Computed values

Q: What does r2SCAN meta-GGA give for a (100) slab of MnFeNi2 [I-4m2] (5.3 Å film)?
A: The net moment is 2.1 μB/atom.

Q: What does DFT-LDA give for a (010) slab of Ag3Zn [C2/m] (8.5 Å film)?
A: The surface energy is 1.4 J/m2.

Experimentally, GeBiSbTe4 (trigonal, R-3m) has a band gap of 0.2 eV.
Task: estimate the HSE06@PBE result for GeBiSbTe4 [C2/m].
Answer: theoretical widest gap near the Fermi level 0.684 eV and theoretical gap between filled and empty levels 0.684 eV

Q: What does DFT-LDA give for a Mg-on-Zn substitution (site 1 of 5) in HgZn5S3Se3 [P3m1] (1 in 15) (remark: doubtful: it includes the strain energy of another functional's geometry)?
A: The substitution energy is -1.3 eV.